bare Ru(0001) surface, reaction HfI4 → HfI3* + I* at a full inhibitor layer of butanal (bound by butanal → C4H7O* + ½ H2; 3.8 per nm²), 1.57 nm² supercell by r2SCAN+rVV10 (remark: not checked against measurements; the inhibitors move aside, over an unknown barrier; the top may be a constrained point on the way into the layer) => transition-state level, with the zero of energy at the separated reactants -0.32 eV, ETS(inhibited) − ETS(uninhibited), each at its best site 5.26 eV
bare W(110) surface, reaction [S]* + Ru(EtCp)2 → EtCp* + [S]Ru(EtCp)* (Ru(EtCp)2 = bis(ethylcyclopentadienyl)ruthenium) at a full inhibitor layer of butanethiol (bound by BuSH → C4H9* + S* + ½ H2; 2.7 per nm²), 1.48 nm² supercell by rev-vdW-DF2//r2SCAN+rVV10 (remark: not checked against measurements; an unconfirmed saddle) => transition-state level, with the zero of energy at the separated reactants 2.32 eV, activation energy from the adsorbed state 3.14 eV
amorphous Si3N4 with 4.3×10¹⁴ cm⁻² NH2 and 4.3×10¹⁴ cm⁻² NH, reaction N-H* + HfCl4 → N-HfCl3* + HCl at a full inhibitor layer of benzotriazole (bound by benzotriazole + NH2* → C6H4N3* + NH3; 3.4 per nm²), 1.16 nm² supercell by rev-vdW-DF2//r2SCAN+rVV10 (remark: not checked against measurements; from a constrained structure, not a true saddle; its edge-sharing tetrahedra may be unusually reactive; one patch of a glass that a learned potential made; the slab has a lower form) => transition-state level, with the zero of energy at the separated reactants 1.50 eV, activation energy from the adsorbed state 2.02 eV, ETS(inhibited) − ETS(uninhibited), each at its best site 2.57 eV
bare Cu(111) surface, reaction RuO4 → RuO3* + O* at a full inhibitor layer of acetylacetone (enol) (bound by Hacac → C5H7O2* + ½ H2; 2.7 per nm²), less one molecule per cell,, 1.48 nm² supercell by rev-vdW-DF2//r2SCAN+rVV10 (remark: not checked against measurements) => transition-state level, with the zero of energy at the separated reactants -2.29 eV, activation energy from the adsorbed state 0.67 eV, ETS(inhibited) − ETS(uninhibited), each at its best site -0.50 eV, reaction energy from the separated reactants to the adsorbed products -2.36 eV
hydrogenated amorphous silicon carbide (a-SiC:H, 42 at.% H, Si40C44H60 cell), reaction Si-C + H2 → Si-H + H-C of one molecule with one Si-C bond, minimum encountered when sampling such bonds by r2SCAN on r2SCAN+rVV10 geometries (remark: barely checked against measurements; the glass is a bond-switching model; probably about 0.2 eV too low, to judge by coupled cluster on molecules) => reaction barrier measured from the free molecule and the empty glass 1.99 eV
amorphous MoO3 surface bearing 4.1 OH groups per square nanometer, a model of the native oxide on Mo metal, reaction O-H* + Ru(acac)3 → O-Ru(acac)2* + Hacac (Ru(acac)3 = tris(acetylacetonato)ruthenium), 1.46 nm² supercell by rev-vdW-DF2//r2SCAN+rVV10 (remark: r2SCAN+rVV10 missed its lab check on barriers; from a constrained structure, not a true saddle; one patch of a glass that a learned potential made) => transition-state level, with the zero of energy at the separated reactants -0.57 eV
non-crystalline SiCN hydrogenated to 39 at.% H (cell formula Si36N22C28H54), reaction Si-N + H2 → Si-H + H-N of one molecule with one Si-N bond, one representative 1.77 Å bond, attacked Si coordinated by 1 N and 3 C, leaving N by 3 Si at 113° and 119° to that bond by rev-vdW-DF2 on r2SCAN+rVV10 geometries (remark: barely checked against measurements; the glass is a bond-switching model; probably about 0.2 eV too low, to judge by coupled cluster on molecules; the highest of 2 saddles) => reaction barrier measured from the free molecule and the empty glass 2.54 eV, activation energy Ea from the lowest-energy pre-reaction state at the bond 2.65 eV
hydroxylated monoclinic ZrO2 (-111) surface with a bridging OH density of 4.5 nm⁻², reaction O-H* + Ru(tmm)(CO)3 → O-Ru(CO)3(tmm·H)* (Ru(tmm)(CO)3 = tricarbonyl(trimethylenemethane)ruthenium) at a full inhibitor layer of acetylacetone (enol) (bound by Hacac + OH* → C5H7O2* + H2O; 3.0 per nm²), less one molecule per cell,, 1.33 nm² supercell by HSE06-D3(BJ)//r2SCAN+rVV10 (remark: not checked against measurements; the reference layer relaxed to a lower form) => transition-state level, with the zero of energy at the separated reactants 1.06 eV, activation energy from the adsorbed state 1.73 eV, ETS(inhibited) − ETS(uninhibited), each at its best site 0.88 eV, reaction energy from the separated reactants to the adsorbed products 0.29 eV
densified non-crystalline SiO2, reaction Si-O + H2O → Si-OH + H-O of one molecule with one Si-O bond, at a typical Si–O–Si linkage of 143°, breaking bond 1.61 Å, target Si bonded to 4 O, leaving O to 2 Si by PBE0-D3(BJ) on r2SCAN+rVV10 geometries (remark: barely checked against measurements; the glass is a bond-switching model; probably about 0.2 eV too low, to judge by coupled cluster on molecules) => reaction barrier measured from the free molecule and the empty glass 1.73 eV
clean (10-10) face of GaN in which one scandium atom occupies the nearest like surface site sharing no bond with the reaction site, reaction NH3(g) → NH2* + H* (dissociative adsorption; NH2 goes to the Ga atom and H to the N atom) at two bonded surface atoms (bare Ga and bare N), 1.32 nm² surface cell by HSE06-D3(BJ)//r2SCAN+rVV10 (remark: r2SCAN+rVV10 missed its lab check on barriers) => ΔE‡ measured from the infinitely separated reactants -0.68 eV, ΔE‡_rev 2.19 eV
BSG (Si30B8O72, B:Si = 4:15), reaction Si-O + H2O → Si-OH + H-O of one molecule with one Si-O bond, average of 3 typical bonds by PBE0-D3(BJ) on r2SCAN+rVV10 geometries (remark: barely checked against measurements; the glass is a bond-switching model; probably about 0.2 eV too low, to judge by coupled cluster on molecules; at some sites a higher saddle may lie on the way) => reaction barrier measured from the free molecule and the empty glass 1.36 eV, activation energy Ea from the lowest-energy pre-reaction state at the bond 1.66 eV
non-crystalline SiCN hydrogenated to 21 at.% H (cell formula Si46N32C26H28), reaction Si-N + NH3 → Si-NH2 + H-N of one molecule with one Si-N bond, minimum encountered when sampling such bonds by PBE0-D3(BJ) on r2SCAN+rVV10 geometries (remark: barely checked against measurements; the glass is a bond-switching model; this glass's gap and easiest reactions may be those of defects; probably about 0.2 eV too low, to judge by coupled cluster on molecules; the molecule may have easier ways to react) => reaction barrier measured from the free molecule and the empty glass -0.22 eV
amorphous HfO2 with 6.7 OH per nm², reaction HfCl4 → HfCl3* + Cl* at a full inhibitor layer of 3-hexyne (bound by hexyne + H* → C6H11*; 2.5 per nm²), 1.19 nm² cell by ωB97M-V//r2SCAN+rVV10 (remark: not checked against measurements; a lower path may exist; includes a rearrangement of the surface; one patch of a glass that a learned potential made; the top may be a constrained point on the way into the layer) => transition-state level, with the zero of energy at the separated reactants -0.10 eV, ETS(inhibited) − ETS(uninhibited), each at its best site 2.44 eV
amorphous phase of GeO2, reaction Ge-O + HF → Ge-F + H-O of one molecule with one Ge-O bond, at a typical Ge–O–Ge linkage of 132°, breaking bond 1.75 Å, target Ge bonded to 4 O, leaving O to 2 Ge by r2SCAN on r2SCAN+rVV10 geometries (remark: barely checked against measurements; a learned potential made the glass; other bonds change too; probably about 0.2 eV too low, to judge by coupled cluster on molecules; the attacked bond doesn't fully break) => reaction barrier measured from the free molecule and the empty glass 0.53 eV, activation energy Ea from the lowest-energy pre-reaction state at the bond 0.80 eV
NH2/OH/NH-terminated a-Si2N2O (1.7, 3.4 and 3.4 groups/nm², respectively), etch step (*NH)2(*O)Si(OH) + HCl(g) → (*NH)(*O)SiCl(OH) + *NH2 (HCl breaking the Si-N back bond), central Si with r(Si–O) = 1.62, 1.66 Å and r(Si–N) = 1.70, 1.73 Å before reaction, scissile bond 1.73 Å, A_cell = 1.18 nm² by r2SCAN+rVV10 (remark: this method missed its lab check on barriers; a higher saddle may lie on the way; its edge-sharing tetrahedra may be unusually reactive; one patch of a glass that a learned potential made; one site of one small amorphous model; the saddle covers only a later part of the step; the surface is metastable, as it has a lower form) => transition-state energy minus the sum of the isolated reactant energies 0.04 eV
bare Mo(110) surface, reaction [C5H4N]* + HfCl4 → Cl* + [C5H4N]HfCl3* at a full inhibitor layer of pyridine (bound by pyridine → C5H4N* + ½ H2; 4.6 per nm²), 1.54 nm² supercell by rev-vdW-DF2//r2SCAN+rVV10 (remark: not checked against measurements) => transition-state level, with the zero of energy at the separated reactants 0.49 eV, activation energy from the adsorbed state 0.79 eV, reaction energy from the separated reactants to the adsorbed products -0.28 eV
amorphous WO3 with 4.1 OH per nm² (a model of tungsten's native oxide), reaction Ru(tmm)(CO)3 → Ru(tmm)(CO)2* + CO (Ru(tmm)(CO)3 = tricarbonyl(trimethylenemethane)ruthenium) at a full inhibitor layer of (dimethylamino)trimethylsilane (bound by SiMe3(NMe2) + H* → SiC3H9* + C2H7N; 2.7 per nm²), less one molecule per cell,, 1.46 nm² cell by HSE06-D3(BJ)//r2SCAN+rVV10 (remark: not checked against measurements; an unconfirmed saddle; one patch of a glass that a learned potential made) => transition-state level, with the zero of energy at the separated reactants 0.95 eV, activation energy from the adsorbed state 1.77 eV, ETS(inhibited) − ETS(uninhibited), each at its best site -0.10 eV
amorphous Al2O3 film surface with an areal OH density of 7.2/nm², reaction O-H* + MoO2Cl2 → O-MoO2Cl* + HCl at a full inhibitor layer of ethanol (bound by EtOH + OH* → C2H5O* + H2O; 5.4 per nm²), 1.11 nm² supercell by ωB97M-V//r2SCAN+rVV10 (remark: not checked against measurements; one patch of a glass that a learned potential made; the slab has a lower form) => transition-state level, with the zero of energy at the separated reactants -0.41 eV, activation energy from the adsorbed state 0.58 eV, reaction energy from the separated reactants to the adsorbed products -0.52 eV, ΔE, separated reactants → separated products -0.66 eV
amorphous TiO2 film surface with an areal OH density of 4.1/nm², reaction O-H* + HfCl4 → O-HfCl3* + HCl at a full inhibitor layer of trimethoxy(propyl)silane (bound by Si(nPr)(OMe)3 + H* → SiC5H13O2* + CH4O; 2.0 per nm²), less one molecule per cell,, 1.46 nm² supercell by optB88-vdW//r2SCAN+rVV10 (remark: not checked against measurements; an unconfirmed saddle; one patch of a glass that a learned potential made) => transition-state level, with the zero of energy at the separated reactants -1.17 eV, activation energy from the adsorbed state 0.62 eV, ETS(inhibited) − ETS(uninhibited), each at its best site 0.21 eV
bare TiSi2(001) in the C54 phase, reaction Si(nPr)(OMe)3 → C6H15O3Si* + H* (by C-H scission; Si(nPr)(OMe)3 = trimethoxy(propyl)silane), 1.57 nm² supercell by RPBE//r2SCAN+rVV10 (remark: r2SCAN+rVV10 missed its lab check on barriers; the slab has a lower form) => transition-state level, with the zero of energy at the separated reactants 1.20 eV
SiCO glass without hydrogen (carbon content 9 at.%, represented by Si42C10O64), reaction Si-O + H2 → Si-H + H-O of one molecule with one Si-O bond, at a typical Si–O–Si linkage of 134°, breaking bond 1.63 Å, target Si bonded to 4 O, leaving O to 2 Si by r2SCAN on r2SCAN+rVV10 geometries (remark: barely checked against measurements; the glass is a bond-switching model; probably about 0.2 eV too low, to judge by coupled cluster on molecules) => reaction barrier measured from the free molecule and the empty glass 2.72 eV, activation energy Ea from the lowest-energy pre-reaction state at the bond 2.55 eV
clean TiN(100) surface, reaction Mo(MeCp)(CO)2(NO) → O* + C8H7MoNO2* (Mo(MeCp)(CO)2(NO) = dicarbonyl(methylcyclopentadienyl)(nitrosyl)molybdenum) at a full inhibitor layer of butanethiol (bound by BuSH → C4H9S* + ½ H2; 5.6 per nm²), less one molecule per cell,, 1.78 nm² supercell by optB88-vdW//r2SCAN+rVV10 (remark: not checked against measurements; an unconfirmed saddle; the reference layer relaxed to a lower form) => transition-state level, with the zero of energy at the separated reactants 1.26 eV, activation energy from the adsorbed state 2.01 eV, ETS(inhibited) − ETS(uninhibited), each at its best site 3.38 eV
clean Si(001)-2×1, strained by +3.0% in its plane, reaction SiH2Cl2(g) → SiH2Cl* + Cl* (dissociative adsorption; the two halves go to facing atoms of two dimer rows) at whichever two nearby dimer atoms give the lowest path (bare Si and bare Si), 2.51 nm² cell by RPBE//r2SCAN+rVV10 (remark: r2SCAN+rVV10 missed its lab check on barriers; a bare dimer is flat rather than buckled in some state; a barrierless path may exist; on this stretched face a flat dimer may be lower) => ΔE‡ measured from the infinitely separated reactants 0.47 eV, Eb,rev from an intermediate state 1.82 eV
Si30C10O55H30 supercell representing OSG (SiCOH) with 1 terminal methyl per 3 Si, reaction Si-O + H2 → Si-H + H-O of one molecule with one Si-O bond, average of 3 typical bonds by r2SCAN+rVV10 (remark: barely checked against measurements; the glass is a bond-switching model; probably about 0.2 eV too low, to judge by coupled cluster on molecules) => reaction barrier measured from the free molecule and the empty glass 2.64 eV, activation energy Ea from the lowest-energy pre-reaction state at the bond 2.72 eV
Si44N62H26 supercell representing amorphous SiN:H with 20 at% H, reaction Si-H + H2S → Si-SH + H2 of one molecule with one Si-H bond, for one typical Si–H bond of length 1.48 Å, with Si bound to 2 H and 2 N and the departing H bound to 1 Si by PBE0-D3(BJ) on r2SCAN+rVV10 geometries (remark: barely checked against measurements; the glass is a bond-switching model; other bonds change too; probably about 0.2 eV too low, to judge by coupled cluster on molecules) => reaction barrier measured from the free molecule and the empty glass 1.73 eV
Si36O75H6 model of amorphous SiO2 with a 1:6 OH-to-Si ratio, reaction Si-O + HF → Si-F + H-O of one molecule with one Si-O bond, minimum encountered when sampling such bonds by r2SCAN+rVV10 (remark: barely checked against measurements; the glass is a bond-switching model; probably about 0.2 eV too low, to judge by coupled cluster on molecules; the attacked bond doesn't fully break) => reaction barrier measured from the free molecule and the empty glass 0.44 eV
wurtzite-type CoO(0001) surface with a bridging OH coverage of 5.7 nm⁻² (model of the native oxide of Co), reaction Ru(EtCp)2 → C14H17Ru* + H* (by C-H scission, and then H2O leaves to the gas; Ru(EtCp)2 = bis(ethylcyclopentadienyl)ruthenium) at a full inhibitor layer of acetic acid (bound by AcOH + OH* → C2H3O2* + H2O; 5.7 per nm²), less one molecule per cell,, 1.40 nm² supercell by HSE06-D3(BJ)//r2SCAN+rVV10 (remark: not checked against measurements) => transition-state level, with the zero of energy at the separated reactants 0.99 eV, activation energy from the adsorbed state 1.79 eV, ETS(inhibited) − ETS(uninhibited), each at its best site 0.84 eV, reaction energy from the separated reactants to the adsorbed products 0.82 eV, ΔE, separated reactants → separated products 2.05 eV
amorphous Ta2O5 film surface with an areal OH density of 4.7/nm², reaction O-H* + HfCl4 → O-HfCl3* + HCl at a full inhibitor layer of (dimethylamino)trimethylsilane (bound by SiMe3(NMe2) + H* → SiC3H9* + C2H7N; 3.9 per nm²), 1.27 nm² supercell by HSE06-D3(BJ)//r2SCAN+rVV10 (remark: not checked against measurements; a higher saddle may lie on the way; an unconfirmed saddle; one patch of a glass that a learned potential made; the slab has a lower form) => transition-state level, with the zero of energy at the separated reactants 2.44 eV, activation energy from the adsorbed state 3.01 eV, ETS(inhibited) − ETS(uninhibited), each at its best site 4.00 eV